Compound, Space group, Theory, Result
HgPbP14, Pnma, r²SCAN, electron density-of-states effective mass 2.9 m0; CB effective density of states at room temperature 1.2e+20 cm⁻³; energy distance from the lowest conduction band to the next 0.00 eV; mh 1.2 m0; mh* (DOS) 1.6 m0; Nv at room temperature 5.2e+19 cm⁻³
LiBaBO3, P21/c, r²SCAN, electron density-of-states effective mass 0.92 m0; CB effective density of states at room temperature 2.2e+19 cm⁻³; energy distance from the lowest conduction band to the next 0.55 eV; mh 3.2 m0; mh* (DOS) 5.4 m0; Nv at room temperature 3.1e+20 cm⁻³
Li5Cr2V3O10, P-1, r2SCAN+U, electron density-of-states effective mass 19 m0; CB effective density of states at room temperature 2e+21 cm⁻³; energy separation to the next conduction band of the same spin 0.27 eV; mh 12 m0; mh* (DOS) 12 m0; Nv at room temperature 1e+21 cm⁻³
NdTmS3, P21/m, r²SCAN, electron density-of-states effective mass 0.45 m0; CB effective density of states at room temperature 7.5e+18 cm⁻³; energy distance from the lowest conduction band to the next 0.21 eV; mh 0.79 m0; mh* (DOS) 0.83 m0; Nv at room temperature 1.9e+19 cm⁻³
scheelite-type silver pertechnetate, -, r²SCAN, electron density-of-states effective mass 2.1 m0; CB effective density of states at room temperature 7.7e+19 cm⁻³; energy distance from the lowest conduction band to the next 0.24 eV; mh 3.0 m0; mh* (DOS) 10 m0; Nv at room temperature 8.3e+20 cm⁻³
Li3CuAt4, I-42m, r2SCAN+rVV10, electron density-of-states effective mass 0.22 m0; CB effective density of states at room temperature 2.7e+18 cm⁻³; energy distance from the lowest conduction band to the next 0.95 eV; mh 2.3 m0; mh* (DOS) 5.9 m0; Nv at room temperature 3.6e+20 cm⁻³
SrMg2Ga2N4, Cm, r²SCAN, electron density-of-states effective mass 0.23 m0; CB effective density of states at room temperature 2.7e+18 cm⁻³; energy distance from the lowest conduction band to the next 1.82 eV; mh 2.4 m0; mh* (DOS) 4.0 m0; Nv at room temperature 2e+20 cm⁻³
CsBaPdO3, C2/m, r²SCAN, electron density-of-states effective mass 9.2 m0; CB effective density of states at room temperature 7e+20 cm⁻³; energy separation to the next conduction band of the same spin 0.00 eV; mh 4.7 m0; mh* (DOS) 10 m0; Nv at room temperature 8.5e+20 cm⁻³
Cs3RbAg2Sb2, Pm, r2SCAN+rVV10, electron density-of-states effective mass 0.55 m0; CB effective density of states at room temperature 1e+19 cm⁻³; energy distance from the lowest conduction band to the next 0.31 eV; mh 2.7 m0; mh* (DOS) 2.9 m0; Nv at room temperature 1.2e+20 cm⁻³
RbTaOCl4, C2, r2SCAN+rVV10, electron density-of-states effective mass 2.4 m0; CB effective density of states at room temperature 9.4e+19 cm⁻³; energy distance from the lowest conduction band to the next 0.31 eV; mh 2.4 m0; mh* (DOS) 5.4 m0; Nv at room temperature 3.1e+20 cm⁻³
Na2ScNpTe4, P2/m, r2SCAN+rVV10, electron density-of-states effective mass 1.2 m0; CB effective density of states at room temperature 3.3e+19 cm⁻³; energy separation to the next conduction band of the same spin 0.01 eV; mh 1.2 m0; mh* (DOS) 1.3 m0; Nv at room temperature 3.6e+19 cm⁻³
Cs3MnCl6, I4/mmm, r2SCAN+U+rVV10, electron density-of-states effective mass 2.9 m0; CB effective density of states at room temperature 1.3e+20 cm⁻³; energy separation to the next conduction band of the same spin 2.15 eV; mh 2.0 m0; mh* (DOS) 6.1 m0; Nv at room temperature 3.8e+20 cm⁻³
RbAl(NH2)4, P4/n, r2SCAN+rVV10, electron density-of-states effective mass 0.43 m0; CB effective density of states at room temperature 7e+18 cm⁻³; energy distance from the lowest conduction band to the next 1.55 eV; mh 6.1 m0; mh* (DOS) 12 m0; Nv at room temperature 1e+21 cm⁻³
ordered Ag2Se0.5S0.5, I41md, r2SCAN+rVV10, electron density-of-states effective mass 0.24 m0; CB effective density of states at room temperature 3e+18 cm⁻³; energy distance from the lowest conduction band to the next 1.44 eV; mh 1.0 m0; mh* (DOS) 1.6 m0; Nv at room temperature 5.1e+19 cm⁻³
ordered K1.5Na0.5PaSe3, C2/m, r2SCAN+rVV10, electron density-of-states effective mass 8.7 m0; CB effective density of states at room temperature 6.4e+20 cm⁻³; energy separation to the next conduction band of the same spin 0.04 eV; mh* (DOS) 21 m0; Nv at room temperature 2.4e+21 cm⁻³; VB1–VB2 splitting in the spin channel of the VBM 0.05 eV
Cs2RbAg3Sb2, R-3m, r2SCAN+rVV10, electron density-of-states effective mass 0.52 m0; CB effective density of states at room temperature 9.4e+18 cm⁻³; energy distance from the lowest conduction band to the next 0.35 eV; mh 0.97 m0; mh* (DOS) 3.6 m0; Nv at room temperature 1.7e+20 cm⁻³
KBa2BiO5, Immm, r²SCAN, electron density-of-states effective mass 0.95 m0; CB effective density of states at room temperature 2.3e+19 cm⁻³; energy distance from the lowest conduction band to the next 2.50 eV; mh 3.8 m0; mh* (DOS) 7.8 m0; Nv at room temperature 5.5e+20 cm⁻³
KAgFe2Cl8, P-3m1, r2SCAN+U+rVV10, electron density-of-states effective mass 9.9 m0; CB effective density of states at room temperature 7.8e+20 cm⁻³; energy separation to the next conduction band of the same spin 0.01 eV; mh 5.9 m0; mh* (DOS) 6.5 m0; Nv at room temperature 4.1e+20 cm⁻³
potassium bromate, R3m, r²SCAN, electron density-of-states effective mass 1.3 m0; CB effective density of states at room temperature 3.9e+19 cm⁻³; energy distance from the lowest conduction band to the next 0.00 eV; mh 1.7 m0; mh* (DOS) 1.7 m0; Nv at room temperature 5.5e+19 cm⁻³
MnH10As4O16, P-1, r2SCAN+U+rVV10, electron density-of-states effective mass 0.50 m0; CB effective density of states at room temperature 8.9e+18 cm⁻³; energy separation to the next conduction band of the same spin 1.42 eV; mh* (DOS) 15 m0; Nv at room temperature 1.4e+21 cm⁻³; VB1–VB2 splitting in the spin channel of the VBM 0.20 eV
Sr2ZnS3, Pnma, r²SCAN, electron density-of-states effective mass 0.53 m0; CB effective density of states at room temperature 9.8e+18 cm⁻³; energy distance from the lowest conduction band to the next 0.05 eV; mh 1.3 m0; mh* (DOS) 1.7 m0; Nv at room temperature 5.5e+19 cm⁻³
HgGaAlSe4, I-4, r2SCAN+rVV10, electron density-of-states effective mass 0.17 m0; CB effective density of states at room temperature 1.8e+18 cm⁻³; energy distance from the lowest conduction band to the next 1.98 eV; mh 0.75 m0; mh* (DOS) 1.5 m0; Nv at room temperature 4.4e+19 cm⁻³
C12H12Br3N2Sb, P-1, r2SCAN+rVV10, electron density-of-states effective mass 2.3 m0; CB effective density of states at room temperature 8.7e+19 cm⁻³; energy distance from the lowest conduction band to the next 0.05 eV; mh 6.3 m0; mh* (DOS) 5.4 m0; Nv at room temperature 3.1e+20 cm⁻³
SiH3I, P21/c, r2SCAN+rVV10, electron density-of-states effective mass 1.5 m0; CB effective density of states at room temperature 4.5e+19 cm⁻³; energy distance from the lowest conduction band to the next 0.00 eV; mh 5.5 m0; mh* (DOS) 13 m0; Nv at room temperature 1.2e+21 cm⁻³
potassium terephthalate, P21/c, r2SCAN+rVV10, electron density-of-states effective mass 5.9 m0; CB effective density of states at room temperature 3.6e+20 cm⁻³; energy distance from the lowest conduction band to the next 0.00 eV; mh 7.7 m0; mh* (DOS) 11 m0; Nv at room temperature 8.9e+20 cm⁻³
Cs2NaTiOF5, I4mm, r²SCAN, electron density-of-states effective mass 20 m0; CB effective density of states at room temperature 2.2e+21 cm⁻³; energy distance from the lowest conduction band to the next 0.71 eV; mh 4.1 m0; mh* (DOS) 18 m0; Nv at room temperature 2e+21 cm⁻³
RbSrCoH6, F-43m, r²SCAN, electron density-of-states effective mass 2.1 m0; CB effective density of states at room temperature 7.7e+19 cm⁻³; energy distance from the lowest conduction band to the next 1.98 eV; energy offset between the first and second valence bands 0.00 eV
CsPuGeS3, P21/m, r2SCAN+rVV10, electron density-of-states effective mass 1.4 m0; CB effective density of states at room temperature 4.2e+19 cm⁻³; energy separation to the next conduction band of the same spin 0.26 eV; energy of the opposite-spin conduction band minimum above the CBM 0.05 eV; mh 14 m0; mh* (DOS) 8.9 m0
Ba2Mn2S5, C2/m, r²SCAN, electron density-of-states effective mass 4.0 m0; CB effective density of states at room temperature 2e+20 cm⁻³; energy separation to the next conduction band of the same spin 0.16 eV; mh 0.63 m0; mh* (DOS) 2.0 m0; Nv at room temperature 6.9e+19 cm⁻³
Ba4HgI5, Immm, r2SCAN+rVV10, electron density-of-states effective mass 3.0 m0; CB effective density of states at room temperature 1.3e+20 cm⁻³; energy separation to the next conduction band of the same spin 0.07 eV; mh 0.72 m0; mh* (DOS) 1.1 m0; Nv at room temperature 2.7e+19 cm⁻³
Li2AcRhH8, P-3m1, r²SCAN, electron density-of-states effective mass 1.1 m0; CB effective density of states at room temperature 2.8e+19 cm⁻³; energy distance from the lowest conduction band to the next 1.74 eV; mh 0.67 m0; mh* (DOS) 0.90 m0; Nv at room temperature 2.2e+19 cm⁻³
La2TiVO6, P21/c, r2SCAN+U, electron density-of-states effective mass 3.4 m0; CB effective density of states at room temperature 1.6e+20 cm⁻³; energy separation to the next conduction band of the same spin 0.04 eV; mh 5.9 m0; mh* (DOS) 7.5 m0; Nv at room temperature 5.2e+20 cm⁻³